Simulation summary

(112) Ta2Si surface (space group I4/mcm, no. 140) / r2SCAN meta-GGA / ΔE_H* (r2SCAN) -1.35 eV / adsorption energy of OH calculated with the r²SCAN functional -2.497 eV / r2SCAN adsorption energy of H relative to that of OH 1.15 eV
BaW2O6 (space group C2/m) / HSE06 hybrid DFT / volume 15.1 A^3/atom
RuGa15Si8Te8 (space group C2, no. 5) / r2SCAN+rVV10 / crystal density 4.92 g/cc / energy relative to competing phases 135 meV atom⁻¹ / atomization energy per atom 3.59 eV per atom / density of states at the Fermi energy 0.06 per eV per atom
TlIn3Al8P12 (space group P1) / a fit to the RPA's screening (on r2SCAN's bands) / inverse screening length μ 1.20 Å⁻¹
ZrSnO3 (space group Amm2, no. 38) / HSE06 hybrid DFT / theoretical Eg^dir 3.41 eV
BaCa2Ga6O12 (space group P-6) / HSE06 hybrid DFT / volume 10.8 A^3/atom
PrScO3 (space group Pnma) / r2SCAN meta-GGA / formation energy from the elements -3.77 eV per atom
(0001) Ge2Se3 surface (space group P-31m, no. 162) / r2SCAN+rVV10 / ionization energy 6.23 eV
(31-1) TaBeGa surface (space group C2/m, no. 12) / r2SCAN meta-GGA / surface energy per unit area 2.17 J m⁻²
CaAu (space group Cmcm, no. 63) / r2SCAN meta-GGA (remark: another defect is cheaper) / formation energy of the most stable exchange antisite pair 2.71 eV
(151) Ti2ZnGa3 surface (space group Cmmm, no. 65) / r2SCAN meta-GGA / work function φ 4.21 eV
(10-2) cryolite-type Na3InF6 surface / band alignment in G0W0 (on r2SCAN's bands) (remark: about 1.1 eV more on a face of like energy) / G0W0 ionization potential of the most stable surface 10.90 eV / G0W0 electron affinity 0.66 eV
SrO3 (space group Aea2, no. 41) / HSE06 hybrid DFT / theoretical Eg^dir 4.48 eV / theoretical fundamental gap including spin–orbit effects 4.48 eV
ScAuSi (space group P-6m2) / r2SCAN+rVV10 / formation energy from the elements -0.81 eV per atom
kanonaite (MnAlSiO5) / r2SCAN+U / crystal density 3.43 g/cc / energy relative to competing phases -10 meV atom⁻¹
Sc12Co6Al (space group Im-3, no. 204) / r2SCAN meta-GGA / crystal density 4.25 g/cc / energy relative to competing phases 64 meV atom⁻¹ / atomization energy per atom 4.42 eV per atom / density of states at the Fermi energy 0.68 per eV per atom